We ran WC on CoS in F-43m and found that its mean density of states in a window of roughly ±0.2 eV centred on EF is 1.046 states/eV per atom and its ⟨vF⟩ is 4.607 10⁵ m/s.